Simulation summary

Cd6STeSe4 (No. 12) | optPBE-vdW | mean density of states in a window of roughly ±0.4 eV centred on EF 0.354 states/eV per atom
La6YSe8 (Fm-3m) | MS-PBEl | mean density of states in a window of roughly ±0.4 eV centred on EF 0.485 states/eV per atom
Pt2Ag5Au5 (No. 47), uniaxial strain ∥ [010]: -1% | vdW-DF-C09 | mean density of states in a window of roughly ±0.4 eV centred on EF 0.379 states/eV per atom
CuCo2Al3 (No. 139), under +2.25% shear between [100] and [001] | r2SCAN | mean density of states in a window of roughly ±0.4 eV centred on EF 0.472 states/eV per atom | energy difference ΔE with respect to the unstrained lattice 2.700 meV/atom | shear stress τ 3.248 GPa
TaNbCo4 (P-3m1) | r2SCAN | mean density of states in a window of roughly ±0.4 eV centred on EF 1.202 states/eV per atom | spin polarization near the Fermi level -15.92 % | shear modulus (VRH average) 51.43 GPa | elastic constant C11 272.8 GPa | elastic constant C12 181.6 GPa | elastic constant C13 121.5 GPa
NbIr (Pnma) | vdW-DF-cx | mean density of states in a window of roughly ±0.4 eV centred on EF 0.740 states/eV per atom
Rh10HfGe5 (Pm) | PBEsol | mean density of states in a window of roughly ±0.4 eV centred on EF 0.486 states/eV per atom
Ni6Cu2Sn4BiSb (No. 1) | N12 | mean density of states in a window of roughly ±0.4 eV centred on EF 0.465 states/eV per atom
C8H6N2O2Te4 (No. 2) | PBEsol+D3(BJ) | mean density of states in a window of roughly ±0.4 eV centred on EF 0.098 states/eV per atom
Ag5Pd5Sn2 (No. 25), Pmm2 ordering, 17% unlike pairs | PBEsol | mean density of states in a window of roughly ±0.4 eV centred on EF 0.399 states/eV per atom | total energy with respect to the Pmmm configuration with 67% unlike-atom pairs 16.76 meV/atom
Sn3Si4C5 (No. 156) | HSE06 | mean density of states in a window of roughly ±0.4 eV centred on EF 0.132 states/eV per atom
La9Co2Sn3 (No. 164) | r2SCAN | mean density of states in a window of roughly ±0.4 eV centred on EF 0.830 states/eV per atom
Ba4Zn6TlInSn8 (No. 121) | rev-vdW-DF2 (remark: doubtful) | mean density of states in a window of roughly ±0.4 eV centred on EF 0.266 states/eV per atom
Sc2IrNi2Pt (C2/c), +1.12% shear strain between [001] and [010] | HISS | mean density of states in a window of roughly ±0.4 eV centred on EF 0.547 states/eV per atom | energy difference ΔE with respect to the unstrained lattice 0.450 meV/atom | shear stress τ 0.849 GPa
Cd2SnHg3Te6 (No. 8), at 2 GPa | r2SCAN | mean density of states in a window of roughly ±0.4 eV centred on EF 0.299 states/eV per atom
Pt2Al (No. 62), (100) in-plane biaxial strain of +1.5% | LDA | mean density of states in a window of roughly ±0.4 eV centred on EF 0.375 states/eV per atom